Calculated properties

| crystal | system | theory | Pt 4f7/2 core-level binding energy (CLBE, Fermi-level reference, aligned to one measured peak) [eV] | ΔBE(Pt 4f7/2) vs. the substrate peak [eV] | Pt 4f7/2 core-level shift excluding final-state screening, relative to the same line of the substrate [eV] | final-state term of ΔE$_{B}$(Pt 4f7/2) relative to the substrate peak [eV] |
|---|---|---|---|---|---|---|
| bare Pt(111) | surface Pt atom (bonded to 9 Pt, and to N of the adsorbate; 0.1 Å above the adsorbate-free surface's top heavy atom) beside intact adsorbed NH3, coverage 0.94 per nm² | r2SCAN ΔSCF on r2SCAN+rVV10 geometries | 71.44 | 0.37 | 0.27 | 0.10 |